DFT results

| Crystal | Symmetry | Case | Method | Result |
|---|---|---|---|---|
| Ga3AlP4 | Pmm2 | uniaxial [001] strain of -2% | GGA-PBE | longest Al–neighbour distance in the first coordination sphere 2.374 angstrom; strain averaged over the two transverse directions 0.624 % |
| YAg2InH8 | I-4 | - | GGA-PBEsol | computed E_gap 0.00 eV |